We ran GGA-PBE on zinc-blende boron monophosphide and found that its formation energy is -0.4 eV/atom. As measured, it has a formation enthalpy of -115.5 kJ/mol, or -0.5985 eV/atom (cubic, 298 K).
When LiGaGe (space group F$\bar{4}$3m) is calculated with GGA-PBEsol, the formation energy is -0.3 eV/atom.